At the DFT (r2SCAN) level, hexagonal palladium monotelluride (anion: Te) shows a hydrolysis energy (forming H2Te) of 1.07 eV per H₂O. According to DFT (r2SCAN), defect chalcopyrite CdAl2Te4 (I-4) (anion: Te) has a hydrolysis energy (forming H2Te) of -1.34 eV per H₂O.